1. the aqueous cleavage of the Si-N bond of SiH3-NHSiH3 (a cluster model of hydrogen-rich nitride or polysilazane) by HF, 3 further explicit waters, etchant at 1 mol/L, associative path: DLPNO-CCSD(T)/CBS//B3LYP-D4 plus ωB97M-V/SMD solvation (remark: this method missed its lab check; the change with temperature is unreliable; ωB97M-V's Si-N barriers are far below those from measured etch rates) log10 of the Eyring rate constant per bond (s⁻¹) at 80 °C and 1 M etchant 2.1
2. scission by aqueous HF₂⁻ of the Ge–N bond in a Ge(OH)₃-NHGe(OH)₃ cluster modeling the oxidized surface of germanium nitride, associative pathway, 3 additional explicit waters, etchant concentration 1 mol/L: LC-ωPBE-D3(BJ)/SMD//B3LYP-D4 (remark: this method missed its lab check; the change with temperature is unreliable) log10 of the Eyring rate constant per bond (s⁻¹) at 80 °C and 1 M etchant 6.7
3. oxidative attack of H₂O₂ on the Si–Si bond of Si(SiH₃)(OH)₂–SiH₃ (a cluster representing silicon) in water, 3 extra explicit H2O, [etchant] = 1 M, multistep oxidation pathway: r2SCAN-D4/SMD//B3LYP-D4 (remark: this method missed its lab check; the change with temperature is unreliable) log10 of the Eyring rate constant per bond (s⁻¹) at 80 °C and 1 M etchant 1.8
4. oxidative attack of H₂O₂ on the Si–Ge bond of the SiH₂F–GeH₃ cluster model of SiGe in water, 3 extra explicit H2O, [etchant] = 1 M, multistep oxidation pathway: DLPNO-CCSD(T)/CBS//B3LYP-D4 plus ωB97M-V/SMD solvation (remark: this method missed its lab check; the change with temperature is unreliable; ωB97M-V's barriers for Ge and SiGe are far above those from measured etch rates) log10 of the Eyring rate constant per bond (s⁻¹) at 80 °C and 1 M etchant -1.2
5. the aqueous oxidation of the Si-Ge bond of SiH(GeH3)(OH)-GeH3 (a cluster model of SiGe) by HO2⁻, 3 further explicit waters, etchant at 1 mol/L, multistep oxidation: PBE0-D3(BJ)/SMD//B3LYP-D4 (remark: this method missed its lab check; the change with temperature is unreliable; ωB97M-V's barriers for Ge and SiGe are far above those from measured etch rates) log10 of the Eyring rate constant per bond (s⁻¹) at 80 °C and 1 M etchant 6.4
6. the aqueous cleavage of the Si-O bond of SiF3-OSiH3 (a cluster model of SiO2) by HCl, 3 further explicit waters, etchant at 1 mol/L, its parts already together, associative path: LC-ωPBE-D3(BJ)/SMD//B3LYP-D4 (remark: this method missed its lab check; the change with temperature is unreliable) log₁₀(k_TST/s⁻¹) per bond (80 °C, [preassociated etchant] = 1 M) 0.1
7. aqueous oxidation of the Si-H bond of SiH(SiH3)2-H (a cluster model of silicon) by H2O2 with HCl, +3 explicit H2O, [preassociated etchant] = 1 M, one-step oxidation: DLPNO-CCSD(T)/CBS//B3LYP-D4 plus ωB97M-V/SMD solvation (remark: this method missed its lab check; the change with temperature is unreliable) log₁₀(k_TST/s⁻¹) per bond (80 °C, [preassociated etchant] = 1 M) -7.3
8. the aqueous cleavage of the Ti-N bond of Ti(OH)3-NH2 (a cluster model of the oxidised surface of a nitride of Ti) by HF with H3O⁺, 3 further explicit waters, etchant at 1 mol/L, its parts already together, a path on which the metal first binds the new group: LC-ωPBE-D3(BJ)/SMD//B3LYP-D4 (remark: this method missed its lab check; the change with temperature is unreliable; the metal has fewer neighbors than in many solids, so may react far more easily than its film; the metal may hold too few waters; ωB97M-V's barriers on metals are below measured ones) log₁₀(k_TST/s⁻¹) per bond (80 °C, [preassociated etchant] = 1 M) 6.4
9. Si-C bond breaking by OH⁻ in the water-solvated Si(OSiH₃)(OH)₂-CH₃ cluster model of a low-permittivity organosilicate, associative pathway, 3 additional explicit waters, etchant concentration 1 mol/L: ωB97M-V/C-PCM//B3LYP-D4 (remark: this method missed its lab check; the change with temperature is unreliable; B3LYP-D4 and ωB97M-V disagree, so the saddle may be misplaced) log10 of the Eyring rate constant per bond (s⁻¹) at 80 °C and 1 M etchant -6.3
10. the aqueous cleavage of the Si-Si bond of SiH2-Si on an edge of a ten-atom cage cut from silicon and capped with H, as on a (100) face (a cluster model of silicon) by water, 3 further explicit waters, in pure water, direct path with no adduct: r2SCAN-D4/SMD//B3LYP-D4 (remark: this method missed its lab check; the change with temperature is unreliable; rough, as its top isn't a saddle) lg(k/s⁻¹) per bond from Eyring theory in pure H2O at 80 °C -6.3, lg(k/s⁻¹) per bond from Eyring theory in pure H2O at 160 °C -4.3
11. the aqueous cleavage of the Ge-H bond of GeH2(SiH3)-H (a cluster model of SiGe) by OH⁻, 3 further explicit waters, etchant at 1 mol/L, direct path with no adduct: ωB97M-V/C-PCM//B3LYP-D4 (remark: this method missed its lab check; the change with temperature is unreliable; ωB97M-V's barriers for Ge and SiGe are far above those from measured etch rates) log10 of the Eyring rate constant per bond (s⁻¹) at 80 °C and 1 M etchant -6.5
12. wet-etch step in which aqueous HF₂⁻ breaks the Si-O bond of the SiO₂ cluster model Si(OH)₃-OSiH₃, no further explicit waters, etchant at 1 mol/L, associative path: DLPNO-CCSD(T)/CBS//B3LYP-D4 plus ωB97M-V/SMD solvation (remark: this method missed its lab check; the change with temperature is unreliable; with so few waters the separated reactants lie too high, so the etchant seems too reactive) log10 of the Eyring rate constant per bond (s⁻¹) at 80 °C and 1 M etchant 7.4